Simulation summary

compound  system  method  remark  Ti 2p3/2 binding energy (referenced to the Fermi level, calibrated to one measured line) [eV]
clean TiN(100) surface  surface Ti atom (bonded to 5 N, and to W of the adsorbate; level with the adsorbate-free surface's top heavy atom) beside the adsorbed product of the step W(CO)6 → W(CO)5* + CO*, coverage 0.86 × 10¹⁴ cm⁻²  PBEsol ΔSCF on r2SCAN+rVV10 geometries  its lab check passed, but had no case like this; the program warned about the relaxation's electronic state; its calibration, in a metal, may not carry over; the product may have lower forms  454.96